[r2SCANh] Mg3Ac2P4 (P-6m2): total magnetic moment per atom = 0.00 μB/atom